Calculated properties

2H-MoS$_{2}$ in #194, O-W pair (OS–WMo), 2H structure with measured lattice constants, Cs-symmetric defect in charge state 0; RPBE; O–W bond length at the defect: 2.057 Å
Ru(0001) with one hcp-bound O atom per four top-layer Ru atoms (2×2 periodicity), O atom (in Cl3OW; bonded to W) of reacted WOCl4 (split into Cl3OW (on O and Ru) and Cl (on Ru)), adsorption density 0.99 nm⁻²; r²SCAN+rVV10 (remark: other products may be lower); d(O–W): 1.69 Å; height relative to the topmost heavy atom of the surface before adsorption: 1.7 Å
α-cristobalite SiO$_{2}$(101) slab with single (Q3) silanols at a coverage of 4.9 nm⁻², O atom (bonded to W) of intact adsorbed WOF4, adsorption density 0.61 nm⁻²; r²SCAN+rVV10; d(O–W): 1.68 Å; height relative to the topmost heavy atom of the surface before adsorption: 3.8 Å